Computed values

[the tool for HSE06 with many-body dispersion] Ge2As2Te5 (P-3m1), scheme: MBD-FI, parts: layers: exfoliation energy (HSE06, no vdW correction) = -3.2 meV/Å^2
[HSE06 without dispersion (on r2SCAN+rVV10's structures)] Na2GeO6H6 (R-3), scheme: MBD-FI, parts: layers: exfoliation energy (HSE06, no vdW correction) = 4.6 meV/Å^2